First-principles data

In the lab, LaCl3 (P63/m) shows a refractive index of 1.9 (hexagonal) and an electronic permittivity of 3.71 (hexagonal, single crystal, along c, IR reststrahlen reflection fit). According to r2SCAN+rVV10 shifted to the HSE06 gap, hexagonal LaCl3 (P63/m) has a n(0) of 1.88, a high-frequency relative permittivity of 3.53, a real refractive index (589 nm) of 1.91, a double refraction at long wavelengths of 0.037, a Δn at 589 nm of 0.039 and a V-number of 39.